DFT results

According to HISS, N on O's site near the interface of amorphous Al2O3 on β-Ga2O3(-201) (depth 1.1 Å in β-Ga2O3 (from interface 1)) (remark: one site in one model; the same calculation in HSE06 missed its lab check) has a thermodynamic transition level ε(+1/0) relative to the β-Ga2O3 VBM of 2.17 eV and a thermodynamic transition level ε(0/-1) relative to the β-Ga2O3 VBM of 3.73 eV.